First-principles data

Within r2SCAN+D3(BJ)-ATM, an In-on-Ge substitution (InGe) in Cu2 Ge1 Te4 Zn1 [#82] (1-in-5 replacement) (remark: doubtful) is found to have an energy of substitution of -0.97 eV.